Computed values

A Cd-on-In substitution (Cd_In) in bixbyite In₂O₃ (+1 charge state, total spin 1, In site with 6 bonds to O averaging 2.19 Å, approximate point group C2) was studied in hybrid DFT (HSE06) (remark: a lower, rearranged state exists), where its N↑ − N↓ summed over all Cd atoms equals 0.07 electrons, its N↑ − N↓ summed over all In atoms equals -0.06 electrons and its N↑ − N↓ summed over all O atoms equals 1.99 electrons.

Cd on Ga's site next to F on N's site in wurtzite GaN (P63mc) (charge 0, spin 1/2, about C1 symmetry) was studied in r2SCAN on HSE06 geometries (remark: this charge is never the stable one), where its N↑ − N↓ summed over all Cd atoms equals 0.10 electrons, its N↑ − N↓ summed over all F atoms equals 0.12 electrons, its N↑ − N↓ summed over all Ga atoms equals 0.40 electrons and its N↑ − N↓ summed over all N atoms equals 0.39 electrons.

Cd on Hf's site in monoclinic HfO2 (P21/c) (charge -1, spin 1/2, about C1 symmetry) was studied in hybrid DFT (HSE06) (remark: this charge is never the stable one), where its N↑ − N↓ summed over all Cd atoms equals 0.02 electrons, its N↑ − N↓ summed over all Hf atoms equals -0.03 electrons and its N↑ − N↓ summed over all O atoms equals 1.01 electrons.